Calculated properties

1. Ti₃SiC (Cmcm), point defect Zr(Ti) (14-fold site), site fraction 1/18: HISS average DOS within approximately ±0.4 eV of the Fermi level 0.420 states/eV per atom
2. Hf₄Zr₄CN₇ (Cm), neutral point defect V(Zr) (site 3 of 4), calculated in a cell of 48 atoms: r²SCAN average DOS within approximately ±0.4 eV of the Fermi level 0.242 states/eV per atom
3. Fe₃As (Pm3̄n), point defect Pb(As), site fraction 1/8: r²SCAN average DOS within approximately ±0.4 eV of the Fermi level 0.539 states/eV per atom, spin polarisation of the electronic states near the Fermi level -39.32 %, total magnetic moment per cell 64.05 μ_B, highest spin magnetic moment among all atomic sites 2.797 μ_B
4. Y5Ge3C (P63/mcm): HISS average DOS within approximately ±0.4 eV of the Fermi level 0.384 states/eV per atom
5. CuFe₂Ge₂ (Pmma), neutral point defect Fe(Ge) (6-fold site), calculated in a cell of 30 atoms: HSE06 average DOS within approximately ±0.4 eV of the Fermi level 0.273 states/eV per atom, spin polarisation of the electronic states near the Fermi level -22.11 %, total magnetic moment per cell 33.3 μ_B, highest spin magnetic moment among all atomic sites 3.357 μ_B
6. SrCa₂Zn₂ (I4/mmm), point defect Ni(Zn), 25% Ni doping: LDA average DOS within approximately ±0.4 eV of the Fermi level 0.908 states/eV per atom
7. Nb₅Se₄ (I4/m), point defect Bi(Nb) (7-fold site), site fraction 1/15: r²SCAN average DOS within approximately ±0.4 eV of the Fermi level 0.520 states/eV per atom
8. WNi9Sn2 (P4/mmm), Cd substituting for Sn, 1 in 8: HSE06 average DOS within approximately ±0.4 eV of the Fermi level 0.511 states/eV per atom
9. Y₄SiSb₂ (I4̄2d), point defect Bi(Sb), site fraction 1/8: GGA-PBEsol average DOS within approximately ±0.4 eV of the Fermi level 0.778 states/eV per atom
10. Ti8C3P2N3 (P-3m1), As substituting for P, 12.5% As: r²SCAN+SOC average DOS within approximately ±0.4 eV of the Fermi level 0.324 states/eV per atom
11. LaY4Se5 (R-3m): HSE12s average DOS within approximately ±0.4 eV of the Fermi level 0.438 states/eV per atom
12. Y₃Si₂ (P4/mbm): HISS average DOS within approximately ±0.4 eV of the Fermi level 0.610 states/eV per atom
13. CaPdNi₃B (P6/mmm), point defect C(B), site fraction 1/6: r²SCAN average DOS within approximately ±0.4 eV of the Fermi level 0.502 states/eV per atom
14. UCo₄B (P6/mmm), point defect Y(U) (18-fold site), site fraction 1/6: r²SCAN (remark: doubtful) average DOS within approximately ±0.4 eV of the Fermi level 0.921 states/eV per atom, spin polarisation of the electronic states near the Fermi level -57.19 %, total magnetic moment per cell 10.92 μ_B, highest spin magnetic moment among all atomic sites 2.267 μ_B
15. Ti3Pd2Al2 (R-3m), neutral Al-on-Ti antisite (next to 6 Al, 4 Pd and 4 Ti), 28-atom cell: SOGGA average DOS within approximately ±0.4 eV of the Fermi level 0.890 states/eV per atom, spin polarisation of the electronic states near the Fermi level 5.58 %, total magnetic moment per cell 7.705 μ_B, highest spin magnetic moment among all atomic sites 0.946 μ_B
16. TaVPd6 (P4/mmm): r²SCAN average DOS within approximately ±0.4 eV of the Fermi level 0.702 states/eV per atom, highest spin magnetic moment among all atomic sites 2.150 μ_B
17. 1T-PtSe₂ (P3̄m1), point defect Te(Pt), site fraction 1/9: LDA average DOS within approximately ±0.4 eV of the Fermi level 0.257 states/eV per atom
18. Nb₅AlSn₂ (I4/mcm): HSE06 average DOS within approximately ±0.4 eV of the Fermi level 0.489 states/eV per atom
19. NiSn₂ (Pnma): OFR2 average DOS within approximately ±0.4 eV of the Fermi level 0.492 states/eV per atom
20. MgRuIrGe (F-43m), Ca substituting for Mg, 1 in 8: GGA-PBEsol average DOS within approximately ±0.4 eV of the Fermi level 0.488 states/eV per atom
21. Mg₆Ga₅Al (Immm), neutral point defect V(Ga) (site 3 of 3), calculated in a cell of 36 atoms: HSE12s average DOS within approximately ±0.4 eV of the Fermi level 0.326 states/eV per atom
22. Ag2Cu (P-3m1): N12 average DOS within approximately ±0.4 eV of the Fermi level 0.273 states/eV per atom
23. Ni₃SnSe₄ (Amm2): HSE12 average DOS within approximately ±0.4 eV of the Fermi level 0.559 states/eV per atom
24. Nb5Mo4Al (P4/mmm), neutral Nb-on-Mo antisite (8-fold site), 40-atom cell: GGA-PBEsol average DOS within approximately ±0.4 eV of the Fermi level 0.699 states/eV per atom